crystal	space group	method	remark	formation energy per atom [eV atom⁻¹]
ZnZrIrNi	F-43m	DFT-PBEsol	-	-0.50
CaMgAg	I4mm	DFT-r2SCAN	-	-0.18
Na2TeCl4I2	I4/m	DFT-HSE06	doubtful: it includes the strain energy of another functional's geometry	-1.01
Ti2Ni2GeSi	R3m	TM	doubtful: it includes the strain energy of another functional's geometry	-0.74
ordered In0.375Ga0.625N	P3m1	DFT-PBEsol	-	-0.29
kagome-staircase nickel orthovanadate	-	r2SCAN+rVV10	-	-2.01
BaTeSe2	P4mm	BEEF-vdW	-	-1.08
La4CuIn	P4/mmm	DFT-PBEsol	-	-0.16
CdAgBi	P63mc	WC	doubtful: it includes the strain energy of another functional's geometry	0.10
Be2Si	Fm-3m	PET-OMAD-S (machine-learned potential)	-	0.22
In2Al2P3As	R3m	PBEsol+SOC	-	-0.34
PbZn4SeTe4	I4/mmm	SCAN	doubtful: it includes the strain energy of another functional's geometry	-0.20
CuSn	P2/m	PET-MAD-S 1.6 (machine-learned potential)	doubtful: it relaxed to a cell whose proportions differ from the given one's by over 8%	0.20
Cu2InBSe4	I-4	DFT-PBEsol	-	-0.24
V3Ge2Sn	Imm2	DFT-PBEsol	doubtful: it relaxed to a cell whose proportions differ from the given one's by over 8%	0.18
CsRb2ScP2O8	P-3m1	DFT-r2SCAN	-	-2.78
Pt2CuSi	P4/mmm	rev-vdW-DF2	doubtful: it includes the strain energy of another functional's geometry	-0.29
HfNbFe	Imma	DFT-r2SCAN	-	0.03
InPtAl5	P4/mmm	DFT (LDA)	-	-0.26
C5Si3	Cm	DFT-HSE06	-	0.11
TiAuIn	F-43m	PET-OMAD-S (machine-learned potential)	-	-0.30
Pb3Si4Ge7	R3m	DFT-PBEsol	-	0.22
LaAlF6	Fm-3m	TM	-	-3.86
AgCuZnSiSe4	I-4	DFT (LDA)	-	-0.34